DFT results

Task: estimate the harmonic transition-state theory on optB88-vdW//rev-vdW-DF2 result for the reaction MoH2Cp2* → MoH2(cyclo[CCHCHCHCH])(Cp)* + H* on Mo(110) precovered with 1.1 (Cp) per nm² (1.75 nm² cell) (remark: the same calculation in rev-vdW-DF2 missed its lab check on clean surfaces' barriers; may be too fast, as any rise to the separated fragments isn't counted).
Answer: log₁₀ of the reaction probability per gas-surface collision at 300 °C, without blocking by the layer 0.0

Task: estimate the harmonic transition-state theory on RPBE//rev-vdW-DF2 result for the reaction NH3* → NH2* + H* on Ru(10-15) precovered with 5.9 C2H5 per nm² (1.35 nm² cell) (remark: the layer has a lower arrangement that the search missed; the layer rearranges into a higher form than its reference, and a lower one may exist; the search may have missed a lower arrangement of the layer; any barrier to entering the layer is left out).
Answer: log₁₀ of the reaction probability per gas-surface collision at 300 °C, without blocking by the layer -12.9